DFT results

A surface Ti atom (bonded to 5 N, and to Si of the adsorbate; 0.1 Å below the adsorbate-free surface's top heavy atom) beside reacted SiMeCl3 (split into CH3Cl2Si (on Ti) and Cl (on Ti)) on bare TiN(100) surface (surface coverage 0.86 nm⁻²) was studied in RPBE ΔSCF on r2SCAN+rVV10 geometries (remark: its lab check passed, but had no case like this; its calibration, in a metal, may not carry over; other products may be lower), where its Ti 2p3/2 binding energy (referenced to the Fermi level, calibrated to one measured line) equals 454.75 eV.

Within PBEsol ΔSCF on r2SCAN+rVV10 geometries, a surface Ti atom (bonded to H and 8 Si, and to C and Zn of the adsorbate; 0.1 Å above the adsorbate-free surface's top heavy atom; one of 2 alike) beside intact adsorbed ZnMe2 on bare C54-phase TiSi2(001) (surface coverage 0.64 nm⁻²) (remark: its lab check passed, but had no case like this; the thin slab distorts; the surface is metastable, as it has a lower form; its calibration, in a metal, may not carry over) is found to have a Ti 2p3/2 binding energy (referenced to the Fermi level, calibrated to one measured line) of 454.04 eV.